Q: What does RPBE ΔSCF on r²SCAN+rVV10 geometries give for a C atom (in C12H31MoN4, which has no bond to the surface; bonded to 3 H and N; C-N 1.45 Å) of reacted Mo(NtBu)2(NMe2)2 (turned into C12H31MoN4 (with H from the slab, with no bond to the surface)) on H-covered Ru(0001) (θ = 1 ML, fcc sites) (at a coverage of 0.63/nm²) (remark: not checked against measurements; other products may be lower; a charge-transfer final state, so the main line may lie higher)?
A: The core-level C 1s binding-energy shift (relative to C bonded to 3 H and N in gaseous Mo(NtBu)2(NMe2)2, after adding the adsorbate-free surface's work function) is 0.08 eV.

Task: estimate the DFT (r2SCAN) result for Ga on Si's site near the interface of pseudomorphic Si0.75Ge0.25 on Si(001) (2.1 Å into the Si₀.₇₅Ge₀.₂₅ from interface 1, site bonded to 4 Si) (remark: one site in one model; shallow levels aren't counted).
Answer: stable charge from the valence band maximum to the conduction band minimum of Si₀.₇₅Ge₀.₂₅ -1 e

Q: What does rev-vdW-DF2//r²SCAN+rVV10 give for the reaction Co(hfac)* + Cl* + Hhfac(g) → Co(hfac)2* + HCl(g) at the added Co atom (originally bonded to 4 Cl) on CoCl2(10-14) with one added CoCl2 unit (1.49 nm² cell) (remark: not checked against measurements)?
A: The energy change on ligand uptake is 0.18 eV.

Q: What does DFT (r2SCAN) give for Ag diffusion by exchange with a vacancy in Al₃Ni₂ [P-3m1] (Ni-substitutional, in a pair with V_Ni, rich limits at Δμi = 0 or zero vacancy formation energy, whichever is reached first, without other compounds) (remark: this method missed its lab check; the whole cell distorts, so it may depend on the cell's size; an upper bound; diffusion in real samples may be far faster)?
A: The Q with thermal equilibrium vacancies (Ni-rich limit) is 4.85 eV and the Q with thermal equilibrium vacancies (Al-rich limit) is 3.25 eV.